Calculated properties

Task: estimate the r2SCAN ΔSCF on r2SCAN+rVV10 geometries result for a C atom (bonded to O and Co; one of 2 alike) of intact adsorbed CoCp(CO)2 on amorphous Al2O3 bearing 7.2 OH groups per square nanometer (coverage 0.90 per nm²) (remark: not checked against measurements; one small patch, and a learned potential made the glass; the surface is metastable, as it has a lower form).
Answer: core-level C 1s binding-energy shift (relative to C bonded to O and Co in gaseous CoCp(CO)2) 0.10 eV, initial-state part of the C 1s shift (relative to C bonded to O and Co in gaseous CoCp(CO)2) 0.80 eV and final-state (screening) part of the C 1s shift (relative to C bonded to O and Co in gaseous CoCp(CO)2) -0.70 eV

Q: What does transition-state theory on r2SCAN+rVV10 give for bis(ethylcyclopentadienyl)ruthenium adsorbed on a full inhibitor layer of bis(dimethylamino)dimethylsilane (bound by SiMe2(NMe2)2 → SiC6H17N2* + ½ H2; 2.0 per nm²) on clean Mo(110) surface (1.54 nm² cell, gas at 10 Pa) (remark: not checked against measurements; with estimated vibrations)?
A: The log10 of the equilibrium fractional coverage by the intact molecule, ignoring reactions (250 °C) is -7.6.

Q: What does DD-PBE0 give for the N-for-O substitution in amorphous In-Ga oxide with 2 In to every 1 Ga (at an O site originally bonded to Ga at 1.86 Å, Ga at 1.94 Å, In at 2.26 Å, Fermi level at the conduction band minimum, against ½N2 and ½O2) (remark: a learned potential made the glass; not checked against measurements, and a related check on crystals missed; one site in one model)?
A: The formation energy (charge +1) is 5.21 eV and the formation energy (charge -1) is 3.53 eV.

Task: estimate the RPBE//rev-vdW-DF2 result for CH on I/Rh(111) at an I precoverage of 6.0 atoms/nm² (1.01 nm² cell) (remark: the same calculation in rev-vdW-DF2 missed its lab check on clean surfaces).
Answer: formation energy (against CH4(g) and H2(g)) 1.62 eV and change in adsorption energy from the clean surface (positive if weaker) 0.60 eV

Task: estimate the HSE06 result for a Hg-on-Ga substitution in IGZO in P2/m, monoclinic (Ga and Zn ordered in rows, charge 0, spin 1/2, about Cs symmetry, nucleus: O with 1 Hg at 2.09 Å and 3 In at 2.19 to 2.22 Å, 4.27 Å from the atom with the most spin).
Answer: principal ¹⁷O hyperfine value (smallest in size) -6.37 MHz, principal ¹⁷O hyperfine value (middle in size) -6.41 MHz, principal ¹⁷O hyperfine value (largest in size) -83.5 MHz and core-polarization part of the isotropic ¹⁷O hyperfine coupling 22.1 MHz

Task: estimate the ωB97M-V//ωB97X-D3(BJ) result for the gas-phase ion-pair formation e⁻ + BMe2(OCH2CF3) → BMe2⁺ + OCH2CF3⁻ + e⁻ (remark: not checked against measurements).
Answer: thermochemical threshold energy at 0 K 9.35 eV

Q: What does LAK on r2SCAN geometries give for an O atom (bonded to 2 In and 1 Ga; 2.70 Å from the defect) at an O vacancy (charge 0; the missing O was bonded to 2 In and 1 Ga; nearest metals Ga at 1.6 Å, In at 1.8 Å, In at 1.9 Å, In at 3.1 Å and Ga at 3.3 Å) in amorphous In-Ga-Zn oxide (In:Ga:Zn = 4:2:3) (remark: such values missed their lab check; a learned potential made the glass)?
A: The quadrupole coupling C_Q of ¹⁷O is 3.98 MHz.

Q: What does r2SCAN+rVV10 give for AlMe2(OiPr) adsorbed on bare Ta(110) (coverage 0.81 per nm², intact) (remark: this method missed its lab check; counts from the monomer, though the vapour can be largely dimers; at best metastable, as a reacted form is lower in r2SCAN+rVV10)?
A: The adsorption energy (negative if bound) is -2.99 eV.

Task: estimate the scalar-relativistic CCSD(T) result for an isolated pair of neutral He and Fe atoms (lowest electronic state found, head-on collision, by centre-of-mass energy) (remark: not checked against measurements).
Answer: distance of closest approach (at 1000 eV) 0.2191 Å and distance of closest approach (at 3000 eV) 0.1178 Å

Task: estimate the transition-state theory on optB88-vdW//r2SCAN+rVV10 result for the reaction N-H* + Hf(NMe2)4 → N-Hf(NMe2)3* + HNMe2 (Hf(NMe2)4 = tetrakis(dimethylamido)hafnium) at a full inhibitor layer of butylamine (bound by BuNH2 → C4H11N*; 1.7 per nm²) on amorphous Si3N4 surface with 4.3 NH2 nm⁻² and 4.3 NH nm⁻² (1.16 nm² cell, gas at 10 Pa) (remark: not checked against measurements; its edge-sharing tetrahedra may be unusually reactive; one patch of a glass that a learned potential made; the reference layer relaxed to a lower form; the slab has a lower form; with estimated vibrations).
Answer: log10 of the net rate per site in s⁻¹, ignoring competing reactions (150 °C) 3.7, log10 of the net rate per site in s⁻¹, ignoring competing reactions (250 °C) 1.8 and log10 of the net rate per site in s⁻¹, ignoring competing reactions (350 °C) 0.4

Task: estimate the r2SCAN+rVV10 result for Si2H6 adsorbed on θ-TaN(0001), with a full layer of NH in the places of the next N (coverage 1.12 per nm², intact) (remark: an idealized termination).
Answer: shortest nonbonded distance from adsorbate Si to surface H 2.89 Å, largest change in Si-Si bond length on adsorption 0.015 Å and largest change in Si-H bond length on adsorption 0.002 Å

Q: What does r2SCAN give for a substitutional Rh atom in diamond-cubic germanium (net spin 0 μB at charge +1 and 1 μB at charge 0) (remark: such values missed their lab check)?
A: The relaxation energy (charge +1, from the geometry of charge 0) is 0.02 eV, the Huang Rhys factor (charge +1, from the geometry of charge 0) is 0.98, the effective phonon energy (charge +1, along the +1/0 configuration coordinate) is 20 meV, the relaxation energy (charge 0, from the geometry of charge +1) is 0.02 eV, the Huang Rhys factor (charge 0, from the geometry of charge +1) is 0.99 and the effective phonon energy (charge 0, along the +1/0 configuration coordinate) is 20 meV.

Q: What does PBEsol on HSE06 geometries give for Al on Ga's site next to a vacancy of Ga in wurtzite GaN in P63mc (charge 0, spin 3/2, about Cs symmetry, nucleus: Ga with 4 N at 1.92 to 1.96 Å, 1.92 Å from the atom with the most spin, mean of 2 alike, the higher in isotropic coupling's size of 2 such) (remark: the isotropic part lacks core polarization)?
A: The isotropic ⁶⁹Ga hyperfine coupling a is -27.1 MHz and the axial ⁶⁹Ga hyperfine coupling b (A∥ = a + 2b) is -0.70 MHz.

Task: estimate the BEEF-vdW on rev-vdW-DF2 geometries result for an ordered monolayer of the silanetriol C2H8O3Si (O-H* + R-Si(OH)3 → O-Si(OH)2R* + H2O, R = ethyl) on (101) face of α-cristobalite (SiO2) bearing 4.9 single silanol groups per square nanometre (remark: not checked against measurements; the silanes aren't cross-linked; a small difference, which magnifies errors).
Answer: reaction energy per added molecule (on going from 2.45 to 4.90 per nm², negative if favourable) -0.4 eV

Q: What does scalar-relativistic r2SCAN give for a neutral H atom interacting with a neutral Au atom in vacuum (lowest electronic state found)?
A: The highest occupied orbital energy (0.3 Å apart) is -6.94 eV, the highest occupied orbital energy (0.35 Å apart) is -6.95 eV, the highest occupied orbital energy (0.4 Å apart) is -6.95 eV, the highest occupied orbital energy (0.45 Å apart) is -6.94 eV, the highest occupied orbital energy (0.5 Å apart) is -6.94 eV and the highest occupied orbital energy (0.6 Å apart) is -6.92 eV.

Q: What does r2SCAN+rVV10 give for the band of the O-H stretch of OH bonded to Hf (one mode per cell) at the reacting site before the step O-H* + Hf(OMe)4 → O-Hf(OMe)3* + MeOH on hydroxylated m-HfO2(-111) with 2.3 terminal and 2.3 bridging OH groups per nm² (1.3 nm² cell)?
A: The mean length of the stretching bonds is 0.961 Å and the Cartesian force constant between the bond's two atoms (along the bond) is 49.7 eV/Å².

Q: What does r2SCAN-D4//ωB97X-D3(BJ) give for the gas-phase dissociative ionization e⁻ + HNEt2 → CH3CHNHCH2CH3⁺ + H + 2 e⁻ (parent molecule: diethylamine)?
A: The thermochemical threshold energy at 0 K is 8.96 eV.

Q: What does PBEsol + Landauer transport give for the Σ11 (441)/(-2-25)[1-10] asymmetric tilt grain boundary in CsCl-type IrAl (remark: the same calculation in r2SCAN missed its lab check on pure metals' clean boundaries; may not be converged)?
A: The specific resistance is 10.8 fΩ m², the mean electron reflection probability (incident from the (441) grain) is 77.7 %, the mean electron reflection probability (incident from the (-2-25) grain) is 78.1 % and the Landauer conductance per area is 0.07222 ×10¹⁵ S/m².

Task: estimate the scalar-relativistic Hartree-Fock result for a neutral He atom interacting with a neutral Re atom in vacuum (lowest electronic state found, relative to the separate atoms) (remark: not checked against measurements; lacks spin-orbit coupling, which matters here).
Answer: interaction energy (3.25 Å apart) 0.075 eV

Q: What does transition-state theory with Eckart tunneling on CCSD(T)//ωB97X-D3(BJ) give for the formation of ZnCl and SiH3Cl from ZnCl2 and SiH3 via gas-phase abstraction (remark: this method's rates of abstraction were about tenfold off measurements; its basis overbinds saddles with such heavy atoms, so the barrier is probably too low)?
A: The log10 of the rate constant in cm³ molecule⁻¹ s⁻¹ (100 °C, high-pressure limit) is -15.1, the log10 of the rate constant in cm³ molecule⁻¹ s⁻¹ (200 °C, high-pressure limit) is -14.5, the log10 of the rate constant in cm³ molecule⁻¹ s⁻¹ (300 °C, high-pressure limit) is -14.0 and the log10 of the rate constant in cm³ molecule⁻¹ s⁻¹ (400 °C, high-pressure limit) is -13.7.

Q: What does r2SCAN give for a substitutional Re atom in diamond cubic silicon (in its lowest form at each charge)?
A: The relaxation volume (charge 0) is 1.7 Å³, the slope of the formation energy with tensile biaxial strain in the (001) plane (charge 0, minimum over orientations) is -22 meV/%, the slope of the formation energy with tensile biaxial strain in the (001) plane (charge 0, maximum over orientations) is 4 meV/%, the slope of the formation energy with tensile strain under uniaxial stress along [110] (charge 0, minimum over orientations) is -10 meV/% and the slope of the formation energy with tensile strain under uniaxial stress along [110] (charge 0, maximum over orientations) is 2 meV/%.

Task: estimate the ωB97X-D3(BJ) result for gaseous WCpH2 (name: (cyclopentadienyl)dihydridotungsten) (remark: a ground state's spin is unsure).
Answer: Hirshfeld charge on the W atom 0.27 e, Hirshfeld charge on the cyclopentadienyl ligand 0.07 e, Hirshfeld charge on each lone H on the central W -0.17 e, Hirshfeld spin population on the W atom 2.61, Hirshfeld spin population on the cyclopentadienyl ligand 0.31 and Hirshfeld spin population on each lone H on the central W 0.04

Q: What does HSE06-D3(BJ)//r2SCAN+rVV10 give for the reaction O-H* + MoCl5 → O-MoCl4* + HCl at a full inhibitor layer of bis(dimethylamino)dimethylsilane (bound by SiMe2(NMe2)2 + H* → SiC4H12N* + C2H7N; 2.0 per nm²) on amorphous TiO2 surface bearing 4.1 OH groups per nm² (1.46 nm² cell) (remark: not checked against measurements; its electronic state is in doubt; one patch of a glass that a learned potential made; the adsorbed precursor is ionized, so this holds only at about one per cell)?
A: The activation barrier (from the adsorbed state) is 0.62 eV.

Q: What does rev-vdW-DF2 give for the CHCCHO/Co(0001) adsorption system?
A: The shortest bond from adsorbate C to surface Co is 1.93 Å, the shortest bond from adsorbate O to surface Co is 2.01 Å, the C-H bond length within the adsorbate is 1.10 Å, the longest C-C bond length within the adsorbate is 1.43 Å and the C-O bond length within the adsorbate is 1.36 Å.